formula  symmetry  system  functional  result
AlAs  F-43m, no. 216  Al-site B in the core of the 90° Al-core Shockley partial, Burgers vector 1/6⟨112⟩, line along ⟨110⟩, glide plane (111), core structure: glide set, with the double-period reconstruction, one defect per 16.1 Å of line  DFT (r2SCAN)  distance between B and its closest neighboring atom at the core, charge 0 2.13 Å; Löwdin atomic charge of B at the dislocation core (defect charge state 0) -0.50 e; distance of the lowest-energy site from the dislocation core centre, charge state 0 3.0 Å; excess Voronoi volume of its most stable site in the clean dislocation core, for charge state 0 6.2 %
Ge  Fd-3m  B on Ge's site at the 90° Shockley partial, Burgers vector 1/6⟨112⟩, line along ⟨110⟩, glide plane (111), core structure: glide set, with the single-period reconstruction, one defect per 16.1 Å of line  DFT (r2SCAN)  distance between boron and its closest atom in the bulk, charge -1 2.15 Å; Löwdin partial charge of B in the bulk for the -1 charge state -0.58 e
GaAs  F-43m, no. 216  B on Ga's site at the As core of the perfect 60° dislocation, Burgers vector 1/2⟨110⟩, line along ⟨110⟩, glide plane (111), core structure: glide set, with a 5/7 ring and a single period, one defect per 16.0 Å of line  DFT (r2SCAN)  distance between boron and its closest atom in the bulk, charge 0 2.17 Å; Löwdin partial charge of B in the bulk for the 0 charge state -0.37 e; bulk defect relaxation volume (q = 0) -21.4 Å3